a Si dangling bond with three Si back-bonds in the near-interface region of Si(001) covered by HfSiO4 (0.5 Å into the Si from interface 2, the lower (001) face of Si against HfSiO4, total charge 0, reaction: Si-H + H2O → Si-OH + H2) was studied in r2SCAN + harmonic transition-state theory (remark: one path at one site in one model; only H's modes are counted; no tunnelling; not checked against measurements), where its hydrogen-to-deuterium isotope effect on the forward reaction rate at 125 °C equals 4.9, its hydrogen-to-deuterium isotope effect on the forward reaction rate at 400 °C equals 2.7, its reverse H/D kinetic isotope effect at 125 °C equals 2.3 and its reverse H/D kinetic isotope effect at 400 °C equals 2.1.